DFT results

- V-doped ZnO (P63mc, 1.39% of Zn sites substituted, 5.9×10²⁰ cm⁻³), periodically doped with neutral impurities, r2SCAN cell parameters from before doping, excluding SOC: r²SCAN (remark: not checked against measurements) shift of the lowest majority-spin VBM-derived level upon doping -0.286 eV, spectral weight (SW) of the lowest-energy majority-spin level arising from VBM splitting 12 %, doping-induced shift of the second-lowest level of the split valence band edge (majority spin) 0.009 eV, spectral weight of the second-lowest majority-spin level derived from the valence-band edge 82 %
- manganese-doped GaAs (F-43m) with a dopant concentration of 6.9×10²⁰ atoms/cm³ (3.12% of the gallium replaced), neutral dopant in a -43m configuration, repeated periodically, cell clamped at the dopant-free r2SCAN lattice, SO coupling ignored: r²SCAN (remark: not checked against measurements) shift of the lowest majority-spin VBM-derived level upon doping -0.528 eV, spectral weight (SW) of the lowest-energy majority-spin level arising from VBM splitting 18 %, doping-induced shift of the second-lowest level of the split valence band edge (majority spin) 0.242 eV, spectral weight of the second-lowest majority-spin level derived from the valence-band edge 80 %
- Pmc21 MgZnO2 doped with 1.3×10^21 cm^-3 Ge on Mg sites (6.25% substitution), periodically doped ordered alloy, neutral impurities, r2SCAN cell parameters from before doping, excluding SOC: TASK on r2SCAN geometries (remark: not checked against measurements; the valence band edge is ill-defined) valence band edge shift due to doping (lowest split component) -0.076 eV, VBM spectral weight (lowest split component) 67 %, Ev(doped) − Ev(undoped) for the second-lowest sublevel of the split edge 0.265 eV, spectral weight of the second-lowest sublevel of the split valence band edge 20 %
- 2H-WS2 (P63/mmc) with a substitutional Os_W density of 7.7×10²⁰ cm⁻³ (4.17% of the W sublattice), bulk layered crystal, periodic neutral dopants, undoped r2SCAN+rVV10 lattice, site symmetry mm2, no SOC: TASK on r2SCAN+rVV10 geometries (remark: not checked against measurements) valence band edge shift due to doping (lowest split component) -0.119 eV, VBM spectral weight (lowest split component) 79 %, Ev(doped) − Ev(undoped) for the second-lowest sublevel of the split edge 0.245 eV, spectral weight of the second-lowest sublevel of the split valence band edge 17 %
- cubic BN (F-43m) with Si on 3.12% of the N sites (2.7×10²¹ cm⁻³), periodic array of neutral dopants, at the undoped r2SCAN lattice, site symmetry 3m, no spin-orbit coupling: HSE06 on r2SCAN geometries (remark: not checked against measurements; another form is close in energy, and other methods may prefer it) shift of the lowest majority-spin VBM-derived level upon doping -0.503 eV, spectral weight (SW) of the lowest-energy majority-spin level arising from VBM splitting 21 %, doping-induced shift of the second-lowest level of the split valence band edge (majority spin) -0.444 eV, spectral weight of the second-lowest majority-spin level derived from the valence-band edge 48 %, doping shift of level 3 (counted upward in energy) of the split VBM, majority spin 1.441 eV, majority-spin spectral weight of the third-lowest level of the split top of the valence band 11 %
- 3C-SiC (F-43m) with Tl on 3.12% of the Si sites (1.5×10²¹ cm⁻³), periodic array of neutral dopants, at the undoped r2SCAN lattice, no spin-orbit coupling: HSE06 on r2SCAN geometries (remark: not checked against measurements; its carriers are neither clearly free nor bound; the valence band edge is ill-defined) shift due to doping of the lowest-energy minority-spin level arising from the splitting of the valence band maximum (VBM) -0.328 eV, minority-spin spectral weight of the lowest VBM sublevel 54 %, doping-induced shift of the second-lowest level of the split valence band edge (minority spin) 0.527 eV, minority-spin spectral weight carried by the second-lowest level arising from the splitting of the valence band maximum (VBM) 41 %
- chlorine-doped TiO2 in the anatase (I41/amd) structure (Cl on 3.12% of O sites, 1.8×10²¹ Cl atoms per cm³), periodic charge-neutral dopants, lattice of the undoped crystal from r2SCAN, site point group m, no spin-orbit coupling: HSE06 on r2SCAN geometries (remark: not checked against measurements) valence band edge shift due to doping (lowest split component) -0.139 eV, VBM spectral weight (lowest split component) 32 %, Ev(doped) − Ev(undoped) for the second-lowest sublevel of the split edge -0.041 eV, spectral weight of the second-lowest sublevel of the split valence band edge 40 %
- substitutionally W-doped MgZnO2 (Pmc21), W_Mg on 3.12% of the Mg sites, 6.6×10²⁰ cm⁻³, ordered (non-random) alloy, ordered array of neutral dopants, undoped-host r2SCAN cell, site point group Cs, SOC off: r²SCAN (remark: not checked against measurements; another form is close in energy, and other methods may prefer it) shift of the lowest majority-spin VBM-derived level upon doping -0.087 eV, spectral weight (SW) of the lowest-energy majority-spin level arising from VBM splitting 31 %, doping-induced shift of the second-lowest level of the split valence band edge (majority spin) 0.032 eV, spectral weight of the second-lowest majority-spin level derived from the valence-band edge 57 %
- R3m-phase InGaZnO4 doped on the O site at Br/(Br + O) = 6.25 at.% (3.1×10²¹ Br atoms/cm³), Ga and Zn each in their own layers, supercell of neutral dopants, 3m dopant site with 1 Ga and 3 Zn nearest neighbors, lattice constants from undoped r2SCAN, SOC not included: HSE06 on r2SCAN geometries (remark: not checked against measurements; the structure may be peculiar to so small a cell) valence band edge shift due to doping (lowest split component) -0.386 eV, VBM spectral weight (lowest split component) 12 %, Ev(doped) − Ev(undoped) for the second-lowest sublevel of the split edge -0.276 eV, spectral weight of the second-lowest sublevel of the split valence band edge 53 %
- 4H-SiC (P63mc) with Se on 2.78% of the C sites (1.3×10²¹ cm⁻³), periodic array of neutral dopants, site beside 4 Si (hexagonal), at the undoped r2SCAN lattice, site symmetry m, no spin-orbit coupling: r²SCAN (remark: not checked against measurements; another form is close in energy, and other methods may prefer it) valence band edge shift due to doping (lowest split component) -0.030 eV, VBM spectral weight (lowest split component) 48 %, Ev(doped) − Ev(undoped) for the second-lowest sublevel of the split edge 0.036 eV, spectral weight of the second-lowest sublevel of the split valence band edge 44 %
- AlN (P63mc) with Te on 2.78% of the N sites (1.3×10²¹ cm⁻³), periodic array of neutral dopants, at the undoped r2SCAN lattice, site symmetry m, no spin-orbit coupling: HSE06 on r2SCAN geometries (remark: not checked against measurements; the valence band edge is ill-defined) shift due to doping of the lowest-energy minority-spin level arising from the splitting of the valence band maximum (VBM) -0.248 eV, minority-spin spectral weight of the lowest VBM sublevel 66 %, doping-induced shift of the second-lowest level of the split valence band edge (minority spin) 0.585 eV, minority-spin spectral weight carried by the second-lowest level arising from the splitting of the valence band maximum (VBM) 29 %
- 2H-MoS2 (P63/mmc) with a substitutional C_S density of 7.7×10²⁰ cm⁻³ (2.08% of the S sublattice), bulk layered structure, periodically repeated neutral impurities, r2SCAN+rVV10 lattice of the pure host, spin-orbit coupling not included: TASK on r2SCAN+rVV10 geometries (remark: not checked against measurements; the valence band edge is ill-defined) valence band edge shift due to doping (lowest split component) -0.199 eV, VBM spectral weight (lowest split component) 72 %, Ev(doped) − Ev(undoped) for the second-lowest sublevel of the split edge 0.572 eV, spectral weight of the second-lowest sublevel of the split valence band edge 24 %
- Se-doped AlN (P63mc, 1.39% of N sites substituted, 6.7×10²⁰ cm⁻³), periodic charge-neutral dopants, lattice of the undoped crystal from r2SCAN, site point group m, no spin-orbit coupling: r²SCAN (remark: not checked against measurements) shift of the lowest majority-spin VBM-derived level upon doping -0.327 eV, spectral weight (SW) of the lowest-energy majority-spin level arising from VBM splitting 9 %, doping-induced shift of the second-lowest level of the split valence band edge (majority spin) 0.021 eV, spectral weight of the second-lowest majority-spin level derived from the valence-band edge 76 %, doping shift of level 3 (counted upward in energy) of the split VBM, majority spin 0.064 eV, majority-spin spectral weight of the third-lowest level of the split top of the valence band 12 %
- 2H-MoTe2 (P63/mmc) with a substitutional N_Te density of 5.4×10²⁰ cm⁻³ (2.08% of the Te sublattice), bulk layered structure, periodically repeated neutral impurities, r2SCAN+rVV10 lattice of the pure host, spin-orbit coupling not included: LAK on r2SCAN+rVV10 geometries (remark: not checked against measurements; its carriers are neither clearly free nor bound; the valence band edge is ill-defined) shift due to doping of the lowest-energy minority-spin level arising from the splitting of the valence band maximum (VBM) -0.254 eV, minority-spin spectral weight of the lowest VBM sublevel 44 %, doping-induced shift of the second-lowest level of the split valence band edge (minority spin) 0.360 eV, minority-spin spectral weight carried by the second-lowest level arising from the splitting of the valence band maximum (VBM) 48 %
- hexagonal GaN (P63mc) with As substituting for 6.25% of the N atoms (2.7×10²¹ cm⁻³), periodically doped with neutral impurities, r2SCAN cell parameters from before doping, excluding SOC: r²SCAN (remark: not checked against measurements; the valence band edge is ill-defined) valence band edge shift due to doping (lowest split component) -0.229 eV, VBM spectral weight (lowest split component) 61 %, Ev(doped) − Ev(undoped) for the second-lowest sublevel of the split edge 1.185 eV, spectral weight of the second-lowest sublevel of the split valence band edge 29 %
- wz-CdS (P6_3mc) with 1.39% I substitution on the S sublattice, 2.8×10²⁰ cm⁻³, periodic impurity array (q = 0), undoped r2SCAN+rVV10 latt. params., w/o SOC: r²SCAN (remark: not checked against measurements) valence band edge shift due to doping (lowest split component) -0.238 eV, VBM spectral weight (lowest split component) 7 %, Ev(doped) − Ev(undoped) for the second-lowest sublevel of the split edge 0.005 eV, spectral weight of the second-lowest sublevel of the split valence band edge 91 %
- InN (P63mc) with Te on 6.25% of the N sites (2.0×10²¹ cm⁻³), periodic array of neutral dopants, at the undoped r2SCAN lattice, no spin-orbit coupling: LAK on r2SCAN geometries (remark: not checked against measurements) valence band edge shift due to doping (lowest split component) -0.265 eV, VBM spectral weight (lowest split component) 24 %, Ev(doped) − Ev(undoped) for the second-lowest sublevel of the split edge 0.179 eV, spectral weight of the second-lowest sublevel of the split valence band edge 60 %
- 2H-MoTe2 (P63/mmc) with a substitutional Br_Te density of 2.6×10²⁰ cm⁻³ (1% of the Te sublattice), bulk, supercell with neutral dopants, fixed undoped r2SCAN+rVV10 lattice, Wyckoff site symmetry m, spin-orbit coupling omitted: TASK on r2SCAN+rVV10 geometries (remark: not checked against measurements; another form is close in energy, and other methods may prefer it) shift due to doping of the lowest-energy minority-spin level arising from the splitting of the valence band maximum (VBM) -0.096 eV, minority-spin spectral weight of the lowest VBM sublevel 15 %, doping-induced shift of the second-lowest level of the split valence band edge (minority spin) 0.015 eV, minority-spin spectral weight carried by the second-lowest level arising from the splitting of the valence band maximum (VBM) 84 %
- SiGe (F-43m) with Zn on 6.25% of the Ge sites (1.5×10²¹ cm⁻³), ordered alloy, periodic array of neutral dopants, at the undoped r2SCAN lattice, no spin-orbit coupling: HSE06 on r2SCAN geometries (remark: not checked against measurements) valence band edge shift due to doping (lowest split component) -0.879 eV, VBM spectral weight (lowest split component) 12 %, Ev(doped) − Ev(undoped) for the second-lowest sublevel of the split edge 0.415 eV, spectral weight of the second-lowest sublevel of the split valence band edge 86 %
- 2H-MoS2 (P63/mmc) with a substitutional Ti_Mo density of 3.7×10²⁰ cm⁻³ (2% of the Mo sublattice), bulk layered structure, periodically repeated neutral impurities, r2SCAN+rVV10 lattice of the pure host, spin-orbit coupling not included: LAK on r2SCAN+rVV10 geometries (remark: not checked against measurements; its carriers just fill a band of the ordered array, and might be free in a random alloy) valence band edge shift due to doping (lowest split component) -0.419 eV, VBM spectral weight (lowest split component) 13 %, Ev(doped) − Ev(undoped) for the second-lowest sublevel of the split edge 0.106 eV, spectral weight of the second-lowest sublevel of the split valence band edge 86 %
- InAlP2 in the P-4m2 structure with 12.5% C occupancy of the Al sublattice (1.4×10²¹ cm⁻³), ordered (non-random) alloy, ordered array of neutral dopants, undoped-host r2SCAN cell, site point group Cs, SOC off: TASK on r2SCAN geometries (remark: not checked against measurements; another form is close in energy, and other methods may prefer it; the valence band edge is ill-defined) shift of the lowest majority-spin VBM-derived level upon doping 0.035 eV, spectral weight (SW) of the lowest-energy majority-spin level arising from VBM splitting 45 %, doping-induced shift of the second-lowest level of the split valence band edge (majority spin) 0.208 eV, spectral weight of the second-lowest majority-spin level derived from the valence-band edge 14 %, doping shift of level 3 (counted upward in energy) of the split VBM, majority spin 0.680 eV, majority-spin spectral weight of the third-lowest level of the split top of the valence band 20 %
- In2O3:Br (Ia-3, [Br] = 4.8×10²⁰ cm⁻³, 1.04% of O sites), periodically doped with neutral impurities, r2SCAN cell parameters from before doping, excluding SOC: r²SCAN (remark: not checked against measurements) valence band edge shift due to doping (lowest split component) -0.026 eV, VBM spectral weight (lowest split component) 82 %, Ev(doped) − Ev(undoped) for the second-lowest sublevel of the split edge 0.040 eV, spectral weight of the second-lowest sublevel of the split valence band edge 15 %
- Zn2SnO4 (P4122) with Si on 25% of the Sn sites (3.1×10²¹ cm⁻³), periodic array of neutral dopants, at the undoped r2SCAN lattice, no spin-orbit coupling: LAK on r2SCAN geometries (remark: not checked against measurements) valence band edge shift due to doping (lowest split component) -0.017 eV, VBM spectral weight (lowest split component) 28 %, Ev(doped) − Ev(undoped) for the second-lowest sublevel of the split edge 0.073 eV, spectral weight of the second-lowest sublevel of the split valence band edge 45 %, doping-induced shift of the third-lowest split valence band edge level 0.263 eV, third-lowest split VB-edge level spectral weight 19 %
- Si-doped Zn2SnO4 (P4122), 12.5% Si_Zn, 3.1×10²¹ cm⁻³, dopants: neutral and periodic, site neighbors: 4 O, lattice: undoped r2SCAN, site symmetry: 1, SOC: off: HSE06 on r2SCAN geometries (remark: not checked against measurements; the host is distorted throughout the cell) valence band edge shift due to doping (lowest split component) -0.449 eV, VBM spectral weight (lowest split component) 8 %, Ev(doped) − Ev(undoped) for the second-lowest sublevel of the split edge -0.021 eV, spectral weight of the second-lowest sublevel of the split valence band edge 19 %, doping-induced shift of the third-lowest split valence band edge level 0.190 eV, third-lowest split VB-edge level spectral weight 26 %
- 2H-MoSe2 (P63/mmc) with a substitutional P_Se density of 6.7×10²⁰ cm⁻³ (2.08% of the Se sublattice), bulk layered structure, periodically repeated neutral impurities, r2SCAN+rVV10 lattice of the pure host, spin-orbit coupling not included: HSE06 on r2SCAN+rVV10 geometries (remark: not checked against measurements) valence band edge shift due to doping (lowest split component) -0.502 eV, VBM spectral weight (lowest split component) 14 %, Ev(doped) − Ev(undoped) for the second-lowest sublevel of the split edge 0.197 eV, spectral weight of the second-lowest sublevel of the split valence band edge 85 %
- Si-substituted Zn2SnO4 (P4122) (6.25% Sn-site substitution, [Si] = 7.7×10²⁰ cm⁻³), periodically doped with neutral impurities, r2SCAN cell parameters from before doping, excluding SOC: LAK on r2SCAN geometries (remark: not checked against measurements) valence band edge shift due to doping (lowest split component) -0.003 eV, VBM spectral weight (lowest split component) 77 %, Ev(doped) − Ev(undoped) for the second-lowest sublevel of the split edge 0.093 eV, spectral weight of the second-lowest sublevel of the split valence band edge 20 %